Computed values

| compound | symmetry | case | method | remark | result |
|---|---|---|---|---|---|
| c-BN | - | titanium dopant on a boron site (TiB), charge 0, spin 1/2, about D2d symmetry, nucleus: B with 4 N at 1.55 to 1.57 Å, 4.44 Å from the atom with the most spin, mean of 8 alike | DD-PBE0 on HSE06 geometries | - | ¹¹B Fermi contact term A_iso 0.34 MHz; dipolar hyperfine coupling T of ¹¹B (A∥ = a_iso + 2T) 0.28 MHz; nuclear quadrupole coupling constant of ¹¹B -0.11 MHz; net unpaired spin inside the atomic Voronoi polyhedron 0.000 electrons |
| reaction AlH3(N(CH3)3)* → AlH2(N(CH3)3)* + H* on Al-terminated γ-TiAl(110) precovered with 7.3 Br per nm² | - | simulation cell of 1.37 nm² in the surface plane | harmonic transition-state theory on r²SCAN+rVV10//rev-vdW-DF2 | the same calculation in rev-vdW-DF2 missed its lab check on clean surfaces' barriers; the surface itself rearranges; the layer rearranges into a lower form than its reference; an adsorbed state may be short-lived; it may split as it lands; the layer has a lower arrangement that the search missed; counts from the reactant's rearranged layer; the top may be too high, as its layer is in a higher form than the reactant's; may include a further rebuilding of the surface; the slab's lower magnetic state isn't used; may be too fast, as any rise to the separated fragments isn't counted | log10(kf/s⁻¹) at 200 °C 10.0; log10(kf/s⁻¹) at 300 °C 10.5; log10(kf/s⁻¹) at 400 °C 10.9 |
| reaction AlH2(N(CH3)2)* → AlH(N(CH3)2)* + H* on Al/Cu-terminated θ-CuAl2(101) | - | - | harmonic transition-state theory on optB88-vdW//rev-vdW-DF2 | the same calculation in rev-vdW-DF2 missed its lab check on barriers | log10(kf/s⁻¹) at 200 °C 9.0; log10(kf/s⁻¹) at 300 °C 9.8; log10(kf/s⁻¹) at 400 °C 10.3; log10(k_rev/s⁻¹) at 300 °C, per site at unit coverages 10.3; log₁₀ of the surface reaction probability per collision from the gas phase at 300 °C 0.0 |
| amorphous In-Ga-Zn oxide (In:Ga:Zn = 1:4:1) | - | O atom (bonded to 1 In, 1 Ga and 1 Zn; 3.28 Å from the defect) at an O vacancy holding one H (charge -1; as H on metal; the missing O was bonded to 1 In, 1 Ga and 1 Zn; nearest metals Ga at 1.5 Å, In at 1.8 Å, Zn at 2.3 Å, In at 3.4 Å and Ga at 3.6 Å) | r2SCAN | such values missed their lab check; a learned potential made the glass; metals trap two of the electrons, and in HSE06 such forms are almost never as stable as charge +1 | C_Q(¹⁷O) 4.61 MHz; electric field gradient asymmetry parameter 0.54 |
| HfSiO4 | I41/amd | boron–fluorine complex (BSi–FO), charge +1, spin 1/2, about Cs symmetry, nucleus: B with 3 O at 1.35 to 1.43 Å, part of the defect, 1.43 Å from the atom with the most spin | r²SCAN on HSE06 geometries | in a test radical the isotropic part was over 25% off the all-electron value | ¹¹B Fermi contact term A_iso -26.8 MHz; dipolar hyperfine coupling T of ¹¹B (A∥ = a_iso + 2T) 3.39 MHz |
| NaCl | Fm-3m | in tension along [111], other stresses relaxed | r2SCAN | this method missed its lab check; in r2SCAN an instability sets in before the peak | ideal tensile strength (ITS, first local maximum in true stress) 12.7 GPa; ideal strength to Young's modulus ratio 0.338 |
| a free-standing (010) film of 6 cation layers cut from non-polar orthorhombic (Pbcn) ZrO2 | - | indexed on a 5.0 × 5.6 × 5.2 Å cell, with 2 H2O taken up on each face per 26 Å² cell | PBEsol on r²SCAN+rVV10 geometries | not checked against measurements | energy of the parent bulk crystal relative to the bulk monoclinic (P21/c) phase 159.5 meV per cation |
| one strontium atom on free-standing monolayer 1H-MoTe2 with oxygen in place of one tellurium of the upper face | - | - | RPBE on r²SCAN+rVV10 geometries | not checked against measurements | top-to-bottom penetration barrier (Eb) from the as-landed adsorbed state 2.81 eV; energy barrier for penetration through the sheet from below, measured from the landing site 1.68 eV |
| formation of neutral [Fe(H3SiO4)(OH)(H2O)4] and H⁺ from the [Fe(H3SiO4)(H2O)5]⁺ cation in water | - | ligand, in any protonation state: silicate | r²SCAN-D4/SMD//B3LYP-D4 with 12 explicit outer waters | the same calculation in ωB97M-V/SMD missed its lab check; the method's mean absolute error on like measurements is 2.6 log units | acidity constant pK_a at 25 °C 6.5 |
| the aqueous cleavage of the Hf-O bond of Hf(OH)3-OHf(OH)3 (a cluster model of HfO2) by HF2⁻ with NH4⁺ | - | 3 further explicit waters, etchant at 1 mol/L, its parts already together, a path on which the metal first binds the new group | PBE0-D3(BJ)/SMD//B3LYP-D4 | this method missed its lab check; the metal has fewer neighbors than in many solids, so may react far more easily than its film; the metal may hold too few waters; ωB97M-V's barriers on metals are below measured ones; forms with a further bridge, which can be much lower, were left out | ΔG‡ at 25 °C (maximum rise in G from the reactants or any prior minimum) 50.9 kJ/mol; decadic logarithm of the Eyring–Polanyi rate per bond in s⁻¹ at 25 °C with the pre-formed etchant complex at 1 mol dm⁻³ 3.9 |
| Ga-Zn-O in the amorphous phase (Ga:Zn at. ratio 1:2) | - | O atom (bonded to 1 Ga and 2 Zn; 3.34 Å from the defect) at an O vacancy (charge 0; the missing O was bonded to 1 Ga and 3 Zn; nearest metals Zn at 1.4 Å, Ga at 1.7 Å, Zn at 2.5 Å, Zn at 2.7 Å and Zn at 2.8 Å) | LAK on r²SCAN geometries | such values missed their lab check; a learned potential made the glass | C_Q(¹⁷O) 4.60 MHz |
| SiH(CH3)3(ads) on F-precovered Mo(110) with an F areal density of 10.7 × 10^14 cm⁻² | - | simulation cell of 1.12 nm² in the surface plane | r²SCAN+rVV10//rev-vdW-DF2 | the same calculation in rev-vdW-DF2 missed its lab check on clean surfaces; the layer rearranges into a higher form than its reference, and a lower one may exist; the layer has a lower arrangement that the search missed | adsorption energy E_ads (negative = bound) -1.06 eV |